Computed values

Compound & Method & Remark & Result \\
\hline
amorphous Hf58Al42 oxynitride with 50% N & DFT-r2SCAN & a learned potential made the glass & total dielectric constant (electronic + ionic) 18.8 \\
glassy Si40.7O15.4N43.9 & DFT-r2SCAN & a learned potential made the glass & total dielectric constant (electronic + ionic) 7.37 \\
glassy Mg-Si-O (cation ratio Mg:Si = 57:43) & DFT-HSE06 & a learned potential made the glass & computed E_g including tail states 5.37 eV \\
glassy (Al0.84Y0.16)2O3 & r2SCAN with HSE06's shift & a learned potential made the glass & computed Tauc optical gap 5.93 eV; RI at 633 nm 1.740 \\
glassy silicon-antimony-selenium (16 at.% Si, 20 at.% Sb and 64 at.% Se) & r2SCAN with HSE06's shift & a learned potential made the glass; this method failed a lab check: Tauc gap, between like materials & computed Tauc optical gap 1.80 eV \\
glassy Si-Sc-Al-O (cation ratio Si:Sc:Al = 57:29:14) & DFT-HSE06 & a learned potential made the glass & computed E_g including tail states 5.55 eV \\
glassy IGTO (In:Ga:Sn = 49:34:17) & r2SCAN+rVV10 & a learned potential made the glass & dens. 6.345 g/cm³; E 113 GPa; average cation coordination number 5.34; bond length (mean) 2.063 Å; ΔE_f -1.85 eV per atom \\
amorphous Si69Ca31 oxide & r2SCAN+rVV10 & a learned potential made the glass & dens. 2.523 g/cm³; E 67.3 GPa; average cation coordination number 4.55; bond length (mean) 1.915 Å; ΔE_f -3.10 eV per atom \\
amorphous Sb50Ge17Te24Se9 & r2SCAN with HSE06's shift & a learned potential made the glass; this method failed a lab check: Tauc gap, between like materials & computed Tauc optical gap 0.365 eV \\
glassy germanium-arsenic-tellurium (34 at.% Ge, 30 at.% As and 36 at.% Te) & DFT-r2SCAN & a learned potential made the glass & total dielectric constant (electronic + ionic) 20.8 \\
glassy antimony-selenium (43 at.% Sb and 57 at.% Se) & r2SCAN with HSE06's shift & a learned potential made the glass & RI at 1550 nm 3.543 \\
glassy Si-Ta-Zr-Ti-O (cation ratio Si:Ta:Zr:Ti = 27:27:24:22) & r2SCAN+rVV10 & a learned potential made the glass & dens. 4.943 g/cm³; E 95.3 GPa; average cation coordination number 5.27; bond length (mean) 1.928 Å; ΔE_f -3.18 eV per atom \\
glassy Si-B-O (cation ratio Si:B = 73:27) & DFT-r2SCAN & a learned potential made the glass & total dielectric constant (electronic + ionic) 3.62 \\
glassy Hf-Si-Al-O (cation ratio Hf:Si:Al = 56:23:21) & DFT-r2SCAN & a learned potential made the glass & total dielectric constant (electronic + ionic) 13.5 \\
glassy Si0.256C0.744:H (14 at.% H, mass density 2.324 g cm⁻³) & r2SCAN+rVV10 & a learned potential made the glass & E 181 GPa; mean coordination number 3.49; bond length (mean) 1.715 Å; ΔE_f 0.358 eV per atom; pressure (−Tr(σ)/3) 2.4 GPa \\
glassy Si23Ba14B4.1O44.1N14.7 & DFT-r2SCAN & a learned potential made the glass & total dielectric constant (electronic + ionic) 9.59 \\
glassy arsenic-selenium-sulfur (24 at.% As, 40 at.% Se and 36 at.% S) & DFT-r2SCAN & a learned potential made the glass & total dielectric constant (electronic + ionic) 7.68 \\
glassy Al-La-Mg-O (cation ratio Al:La:Mg = 39:37:24) & r2SCAN with HSE06's shift & a learned potential made the glass & computed Tauc optical gap 5.44 eV; RI at 633 nm 1.846 \\
glassy Zr-Nb-Ta-O (cation ratio Zr:Nb:Ta = 71:19:10) & DFT-r2SCAN & a learned potential made the glass & total dielectric constant (electronic + ionic) 23.5 \\
glassy Hf-Si-Ta-Zr-O (cation ratio Hf:Si:Ta:Zr = 52:27:11:10) & DFT-r2SCAN & a learned potential made the glass & total dielectric constant (electronic + ionic) 13.8 \\
amorphous In74Sn26 oxide & r2SCAN with HSE06's shift & a learned potential made the glass & RI at 633 nm 2.138 \\
amorphous Al39Zr39Ga17Hf5 oxide & r2SCAN with HSE06's shift & a learned potential made the glass & computed Tauc optical gap 5.42 eV; RI at 633 nm 1.960 \\
glassy Ge/Ca-doped SiO2 (10 cation % Ge and 8 cation % Ca) & r2SCAN with HSE06's shift & a learned potential made the glass & computed Tauc optical gap 6.31 eV; RI at 633 nm 1.502 \\
glassy germanium-antimony-selenium (42 at.% Ge, 24 at.% Sb and 34 at.% Se) & r2SCAN with HSE06's shift & a learned potential made the glass & RI at 1550 nm 4.395 \\
glassy La/Si-doped HfO2 (13 cation % La and 5 cation % Si) & r2SCAN+rVV10 & a learned potential made the glass & dens. 8.504 g/cm³; E 127 GPa; average cation coordination number 6.26; bond length (mean) 2.142 Å; ΔE_f -3.70 eV per atom \\
glassy Ta-Ti-O (cation ratio Ta:Ti = 74:26) & r2SCAN with HSE06's shift & a learned potential made the glass & computed Tauc optical gap 4.41 eV; RI at 633 nm 2.167 \\
glassy germanium-antimony-tellurium (32 at.% Ge, 20 at.% Sb and 48 at.% Te) & DFT-r2SCAN & a learned potential made the glass & total dielectric constant (electronic + ionic) 37.0 \\
glassy Hf-Mg-La-O (cation ratio Hf:Mg:La = 55:40:5) & DFT-r2SCAN & a learned potential made the glass & total dielectric constant (electronic + ionic) 16.7 \\
glassy Sn-Mg-In-Ga-O (cation ratio Sn:Mg:In:Ga = 45:26:18:11) & r2SCAN with HSE06's shift & a learned potential made the glass & RI at 633 nm 1.967 \\
melt-quenched amorphous iron-silicon-boron (68 at.% Fe, 11 at.% Si and 21 at.% B) & DFT-r2SCAN & a learned potential made the glass & dens. 6.914 g/cm³; mean coordination number 11.9; bond length (mean) 2.449 Å; ΔE_f -0.0462 eV per atom \\
amorphous Zr65Hf35 oxide & DFT-r2SCAN & a learned potential made the glass & total dielectric constant (electronic + ionic) 23.0 \\
amorphous As23Se77 & r2SCAN with HSE06's shift & a learned potential made the glass; this method failed a lab check: Tauc gap, between like materials & computed Tauc optical gap 1.61 eV \\